Crystal  Case  Theory  Remark  Lowest-energy removal cost among the sites examined, any ligands taken off the surface [eV]
hydroxylated anatase TiO2(001) with a terminal OH coverage of 4.7 per nm², in which 4.7 OH per nm² have been replaced by F  removal of one surface atom as TiF4(g), cell area 1.28 nm²  RPBE//r²SCAN+rVV10  not checked against measurements; an upper bound  4.02
Cl-covered NiAl(110) at a coverage of 17.3 Cl atoms/nm², starting from the clean surface  removal of one surface atom as AlCl3(g), cell area 0.92 nm²  rev-vdW-DF2//r²SCAN+rVV10  not checked against measurements; a rebuilt layer, which a real surface needn't reach; an upper bound; r2SCAN+rVV10's magnetism here may be an artefact  0.66
initially bare AlN(10-10), after replacing 4.3 N per nm² by 3 F each  removal of one surface atom as AlF3(g), 0.93 nm² cell  rev-vdW-DF2//r²SCAN+rVV10  not checked against measurements; a rebuilt layer, which a real surface needn't reach; an upper bound  3.38
initially bare Au(100), after adsorbing 17.8 Br per nm²  removal of one surface atom as AuBr3(g), 1.34 nm² cell  RPBE//r²SCAN+rVV10  not checked against measurements; a rebuilt layer, which a real surface needn't reach; an upper bound  -0.79
initially bare Al(111), after adsorbing 3.6 I per nm²  removal of one surface atom as Al(g), 0.83 nm² cell  rev-vdW-DF2//r²SCAN+rVV10  not checked against measurements; an upper bound  3.56
Si(110)-H surface with 4.8 nm⁻² of additional adsorbed H on top of one H per top Si atom  removal of one surface atom as SiH3(g), cell area 1.25 nm²  HSE06//r²SCAN+rVV10  not checked against measurements; a rebuilt layer, which a real surface needn't reach; an upper bound  2.63
hydroxylated m-ZrO2(-111) (4.5 bridging OH/nm²) after adsorption of 6.0 HCl/nm²  removal of one surface atom as ZrCl4(g), cell area 1.33 nm²  rev-vdW-DF2//r²SCAN+rVV10  not checked against measurements; a rebuilt layer, which a real surface needn't reach; an upper bound  4.75
initially bare wurtzite ZnO(10-10), after adsorbing 3.0 HBr per nm²  removal of one surface atom as ZnBr2(g), 1.34 nm² cell  r²SCAN+rVV10  not checked against measurements; an upper bound  4.08
Cl-covered InP(110) at a coverage of 8.2 Cl atoms/nm², starting from the clean surface  removal of one surface atom as InCl(g), cell area 1.47 nm²  r²SCAN+rVV10  not checked against measurements; a rebuilt layer, which a real surface needn't reach; an upper bound  2.22
initially bare amorphous InGaZnO4 surface at an adsorbed HBr coverage of 3.4 nm⁻²  removal of one surface atom as H2O(g), cell area 1.16 nm²  HSE06//r²SCAN+rVV10  not checked against measurements; a rebuilt layer, which a real surface needn't reach; an upper bound; one patch of a glass that a learned potential made  1.63
O-covered Ru(10-10) at a coverage of 8.7 O atoms/nm², starting from the clean surface  removal of one surface atom as RuO3(g), cell area 0.92 nm²  r²SCAN+rVV10  not checked against measurements; an upper bound; r2SCAN+rVV10's magnetism here may be an artefact  8.59
rearranged configuration of clean monoclinic HfO2(001) after Br-for-O substitution (2.8 O nm⁻², 2 Br per O)  removal of one surface atom as HfBr4(g), cell area 1.05 nm²  rev-vdW-DF2//r²SCAN+rVV10  not checked against measurements; a rebuilt layer, which a real surface needn't reach; an upper bound  3.97
(100)-(2×1) Si0.5Ge0.5 with a single H on each dimer atom, after trading 6.5 H per nm² for I  removal of one surface atom as GeI(g), cell area 1.23 nm²  RPBE//r²SCAN+rVV10  not checked against measurements; an upper bound; one random arrangement of the alloy  3.21
GaN(0001), with OH on three in four of the top Ga atoms and H2O on the rest, after adsorbing 5.7 HCl per nm²  removal of one surface atom as NH3(g), 1.05 nm² cell  r²SCAN+rVV10  not checked against measurements; a rebuilt layer, which a real surface needn't reach; an upper bound; the polar slab has an unscreened field; the starting surface has a lower form  1.36
initially bare TiN(100), after adsorbing 8.4 F per nm²  removal of one surface atom as TiF4(g), 0.71 nm² cell  rev-vdW-DF2//r²SCAN+rVV10  not checked against measurements; an upper bound  3.19
H-covered W(110) at a coverage of 1.2 H atoms/nm², starting from the clean surface  removal of one surface atom as W(g), cell area 0.85 nm²  RPBE//r²SCAN+rVV10  not checked against measurements; an upper bound  9.29
O-covered Cu(111) at a coverage of 27.3 O atoms/nm², starting from the clean surface  removal of one surface atom as Cu(g), cell area 0.66 nm²  r²SCAN+rVV10  not checked against measurements; a rebuilt layer, which a real surface needn't reach; an upper bound  4.40
rearranged OH-terminated amorphous Al2O3 after adsorption of 0.9 HF/nm²  removal of one surface atom as H2O(g), cell area 1.11 nm²  RPBE//r²SCAN+rVV10  not checked against measurements; a rebuilt layer, which a real surface needn't reach; an upper bound; one patch of a glass that a learned potential made  0.56
4H-SiC(0001), with one H on each top Si atom, after adsorbing 4.1 H per nm²  removal of one surface atom as CH4(g), 0.98 nm² cell  HSE06//r²SCAN+rVV10  not checked against measurements; a rebuilt layer, which a real surface needn't reach; an upper bound; on the hexagonally stacked one of this polytype's two terraces  1.67
I-covered RuAl(110) at a coverage of 8.0 I atoms/nm², starting from the clean surface  removal of one surface atom as Ru(g), cell area 1.00 nm²  rev-vdW-DF2//r²SCAN+rVV10  not checked against measurements; an upper bound; r2SCAN+rVV10's magnetism here may be an artefact  7.59
initially clean bixbyite In2O3(111) with 10.1 O atoms per nm² each replaced by 2 F  removal of one surface atom as InF3(g), cell area 1.78 nm²  HSE06//r²SCAN+rVV10  not checked against measurements; a rebuilt layer, which a real surface needn't reach; an upper bound  2.41
initially bare α-quartz SiO2(0001), closed by siloxane bridges, after adsorbing 7.0 HF per nm²  removal of one surface atom as SiF4(g), 1.44 nm² cell  r²SCAN+rVV10  not checked against measurements; a rebuilt layer, which a real surface needn't reach; an upper bound  2.38
rearranged form of bare C54-TiSi2(001), after adsorbing 5.1 H per nm²  removal of one surface atom as Ti(g), cell area 1.57 nm²  rev-vdW-DF2//r²SCAN+rVV10  not checked against measurements; an upper bound  6.89
H/Ge(100), coverage 4.7 H nm⁻², adsorbed on the clean p(2×2) buckled-dimer reconstruction  removal of one surface atom as GeH4(g), cell area 1.28 nm²  RPBE//r²SCAN+rVV10  not checked against measurements; an upper bound  2.88